Simulation summary

CsGaS2 (space group R-3m) by DFT-PBEsol => lowest optical phonon frequency at Γ (imaginary shown as negative) 57.30 1/cm, orientationally averaged electronic relative permittivity ε_r,∞ 6.729, mean long-wavelength refractive index 2.594, n_e − n_o -0.143
Cd2HgSeTe2 (space group Cm), +3.38% shear strain between [001] and [010] by DFT-r2SCAN => lowest optical phonon frequency at Γ (imaginary shown as negative) 25.35 1/cm
Cs2TeS2 (space group Cmc21) by DFT-PBEsol => lowest optical phonon frequency at Γ (imaginary shown as negative) 38.39 1/cm
Sc2TaPt3 (space group Immm) by DFT-HSE06 => lowest optical phonon frequency at Γ (imaginary shown as negative) 61.62 1/cm
Cr2InB (space group P63/mmc), fixed Cr2AlB cell by PET-OMat-S (machine-learned potential) => lowest optical phonon frequency at Γ (imaginary shown as negative) 85.69 1/cm
Ag2HgSnS3Se (space group Cm), under uniaxial strain of +2% in the [010] direction, other dimensions fixed by PET-MAD-S 1.6 (machine-learned potential) => lowest optical phonon frequency at Γ (imaginary shown as negative) 21.67 1/cm
Sn3AuN (space group Pm-3m) by MACE-MPA-0 (machine-learned potential) => lowest optical phonon frequency at Γ (imaginary shown as negative) -243.5 1/cm
YAuZn2Ga (space group I-4m2) by DFT-HSE06 => lowest optical phonon frequency at Γ (imaginary shown as negative) 57.53 1/cm
HfZrGa (space group P63/mmc) by PET-OMat-S (machine-learned potential) => lowest optical phonon frequency at Γ (imaginary shown as negative) 60.30 1/cm
Co3InN (space group Pm-3m) by DFT-r2SCAN (remark: doubtful) => lowest optical phonon frequency at Γ (imaginary shown as negative) 164.8 1/cm
ordered Sn0.5Ge0.25Si0.25As (space group I-42m) by PET-MAD-S 1.6 (machine-learned potential) => lowest optical phonon frequency at Γ (imaginary shown as negative) 31.39 1/cm
SbN9 (space group R-3), under 4 GPa by HSE06+D3(BJ) => lowest optical phonon frequency at Γ (imaginary shown as negative) 82.42 1/cm
ordered Cs1.5Rb0.5AgBi (space group Pm) by PET-OMat-S+D3(BJ) (machine-learned potential) => lowest optical phonon frequency at Γ (imaginary shown as negative) 30.46 1/cm
MoGe (space group P213) by DFT-r2SCAN => lowest optical phonon frequency at Γ (imaginary shown as negative) 93.61 1/cm
Ta5Cr (space group C2/m), -2% uniaxial strain along [001] by DFT-PBEsol => lowest optical phonon frequency at Γ (imaginary shown as negative) 102.8 1/cm
Cu6S2Se (space group I4/mmm) by PET-OMat-S (machine-learned potential) => lowest optical phonon frequency at Γ (imaginary shown as negative) -34.52 1/cm
Ga5N3As2 (space group R3m), under 5 GPa by MACE-MPA-0 (machine-learned potential) (remark: doubtful: it relaxed to a cell whose proportions differ from the given one's by over 8%) => lowest optical phonon frequency at Γ (imaginary shown as negative) 25.96 1/cm
PbS2 (space group Pnnm) by DFT-r2SCAN => lowest optical phonon frequency at Γ (imaginary shown as negative) -56.61 1/cm
ordered MgGe0.5Si0.5P2 (space group I-4), fixed Mg2SnSiP4 cell by DFT-r2SCAN => lowest optical phonon frequency at Γ (imaginary shown as negative) 131.2 1/cm
InGaTe3 (space group Cmc21) by HSE06+D3(BJ) => lowest optical phonon frequency at Γ (imaginary shown as negative) 28.38 1/cm
FeB (space group P-6m2), biaxially strained by +0.75% in the (11-20) plane by DFT-PBEsol => lowest optical phonon frequency at Γ (imaginary shown as negative) 569.5 1/cm
Pt6ZnSb (space group Fm-3m) by SG4 => lowest optical phonon frequency at Γ (imaginary shown as negative) -29.39 1/cm
Y2CoPtB (space group P4/mmm) by DFT-HSE06 => lowest optical phonon frequency at Γ (imaginary shown as negative) -56.57 1/cm
Ir7In (space group Fm-3m) by DFT-HSE06 => lowest optical phonon frequency at Γ (imaginary shown as negative) 93.23 1/cm